Bi2Si3O9 (P63/m) by DFT (PBEsol) => formation energy from the elements -2.3 eV per atom
CaMgCo3O8 (Cm) by DFT (r2SCAN) => mean bond length at the Ca site for 6-fold coordination 2.268 Å, mean bond length at the Mg site for 6-fold coordination 2.158 Å
silver phosphide (Ag3P11) (#8), Sn(P) defect (site 5 of 7), 1 out of 22 by DFT (r2SCAN) => a-axis length 13.26 Å, b-axis length 7.625 Å, c 6.711 Å, average nearest-neighbor distance at the 4-coordinate dopant site 2.618 Å, relative change in mean atomic volume 2.168 %
CsHg2GaSe4, (001) film, about 9 Å thick (on the ordered crystal's own axes), with Cu for the outermost Hg by HISS => largest single-site spin moment (m_max) 0.266 μB